{"compound": "monoclinic Nb6C5", "space_group": "C2/m", "system": "Na substituting for Nb (site 1 of 2), 1 in 18", "method": "DFT-r2SCAN", "a-axis length [Å]": 5.496, "length of lattice vector b [Å]": 9.487, "unit-cell parameter c [Å]": 5.489, "average distance from the impurity site to the 5 nearest atoms [Å]": 2.337, "atomic volume change ΔΩ/Ω_0 [%]": 0.580}
{"compound": "MgCdTe2", "space_group": "Pmc21", "system": "(110) surface, 15.8 Å film", "method": "DFT-r2SCAN", "ionization energy [eV]": 5.83}
{"compound": "rhombohedral YCo2Zn", "space_group": "R3m, rhombohedral", "system": "(11-20)-oriented surface, film thickness 8.0 Å", "method": "DFT-HSE06", "remark": "doubtful", "work function [eV]": 3.85}
{"compound": "Au2Ag8In", "space_group": "C2/m", "system": "(100) surface, 14.2 Å film", "method": "DFT-r2SCAN", "computed band gap [eV]": 0.00}
{"compound": "orthorhombic Co3Pt2Ni3", "space_group": "Pmmm, orthorhombic", "method": "DFT-PBEsol", "density of states N(E) averaged over approximately E_F ± 0.4 eV [states/eV per atom]": 1.254, "spin polarization P close to the Fermi level [%]": -60.34, "largest single-site spin moment (m_max) [Bohr magnetons]": 1.807}
{"compound": "monoclinic LaSeS", "space_group": "Cm, monoclinic", "method": "DFT-r2SCAN", "excess enthalpy over a mechanical mixture of Immm LaSe2 and Immm LaS2 [meV/atom]": 16.29}
{"compound": "orthorhombic Al3In2P2Sb3", "space_group": "Imm2, orthorhombic", "method": "DFT (LDA)", "orientationally averaged effective hole mass (harmonic average) [mₑ]": 0.140}
{"compound": "orthorhombic Mg3V2O8", "space_group": "Cmce, orthorhombic", "method": "SCAN", "remark": "doubtful: it includes the strain energy of another functional's geometry", "ΔH_f [eV per atom]": -2.89}
{"compound": "rhombohedral Sc2Ir3Sn2", "space_group": "R3m, rhombohedral", "system": "neutral point defect Sn_Ir (site 2 of 3), 28-site supercell", "method": "DFT-r2SCAN", "density of states N(E) averaged over approximately E_F ± 0.4 eV [states/eV per atom]": 0.277}
{"compound": "monoclinic Cu2ZnSnSeTe3", "space_group": "Cm, monoclinic", "system": "neutral point defect V_Sn, 32-site supercell", "method": "DFT (LDA)", "density of states N(E) averaged over approximately E_F ± 0.4 eV [states/eV per atom]": 0.453}
{"compound": "orthorhombic SrAl2Se4", "space_group": "Cccm, orthorhombic", "system": "point defect Ge_Al, site fraction 1/16", "method": "DFT-PBEsol", "substitutional energy [eV]": 2.32}
{"compound": "K5LiSb2", "space_group": "R-3m", "method": "BEEF-vdW", "G_VRH [GPa]": 4.35, "E_VRH [GPa]": 11.71, "elastic stiffness constant C11 [GPa]": 25.54, "elastic stiffness constant C12 [GPa]": 10.66, "elastic stiffness constant C13 [GPa]": 2.78, "elastic stiffness constant C33 [GPa]": 29.67}
{"compound": "triclinic TiAlV2C4", "space_group": "P-1, triclinic", "system": "neutral point defect Vac_Al, pure-element reservoirs, 32-atom supercell", "method": "r2SCAN+rVV10", "energy of formation [eV]": 4.33}
{"compound": "half-Heusler MgPdSb", "space_group": "F-43m, cubic", "system": "(110)-oriented surface, film thickness 6.6 Å", "method": "vdW-DF2", "remark": "doubtful: it includes the strain energy of another functional's geometry", "surface energy per unit area [J/m²]": 0.66}
{"compound": "CaIn2SnO6", "space_group": "R3", "system": "neutral In vacancy (site 1 of 2), 30-atom cell", "method": "optPBE-vdW", "remark": "doubtful: the cell, or its vacuum, may be too small for this result", "largest single-site spin moment (m_max) [Bohr magnetons]": 0.765}
{"compound": "CsBe2I5", "space_group": "C2", "system": "Te substituting for I (site 1 of 3), 1 in 20", "method": "r2SCAN+D3(BJ)-ATM", "remark": "doubtful: it includes the strain energy of another functional's geometry", "substitutional energy [eV]": 2.08}